DFT results

Calculations on an N vacancy near the interface of Si3N4 on the polar faces of GaN (5.1 Å into the amorphous Si3N4 from interface 1, the Ga face, (0001), of GaN against Si3N4, at a site bonded to 3 Si) with TASK (remark: one site in one model; shallow levels aren't counted; includes a wider rearrangement of the stack) yield a charge state with minimum formation energy at the GaN VBM of 1 e and a stable defect charge state at E_F = E_C of GaN of -1 e.
With HSE06 hybrid DFT, we obtain for an N dangling bond (backed by three Ga) near the interface of SiO2 on the polar faces of GaN (1.1 Å into the GaN from interface 2, the N face, (000-1), of GaN against SiO2) (remark: one site in one model; shallow levels aren't counted) a charge state with minimum formation energy at the GaN VBM of 0.00 e and a stable defect charge state at E_F = E_C of GaN of -1 e.
With HSE06 hybrid DFT, we obtain for an O vacancy near the interface of Al2O3 on GaN(0001) (1.1 Å into the amorphous Al2O3 from interface 2, the N face, (000-1), of GaN against Al2O3, at a site bonded to 3 Al) (remark: one site in one model; shallow levels aren't counted; a nearby site is lower; a lower state of another sort isn't counted; the defect moves or rebonds away from this site; a lower structure may be missing) a charge state with minimum formation energy at the GaN VBM of 2 e and a stable defect charge state at E_F = E_C of GaN of 0.00 e.